First-principles data

[r2SCAN+rVV10] C28H32MnN10O8 in #2: density of states effective mass for electrons = 10 m_e, effective density of states at the conduction band edge at room temperature = 7.9e+20 cm⁻³, spacing of the two lowest conduction bands in the spin channel of the CBM = 0.01 eV, energy separation to the opposite-spin conduction band minimum = 0.01 eV, DOS effective mass m*_DOS (holes) = 12 m_e, Nv at room temperature = 1.1e+21 cm⁻³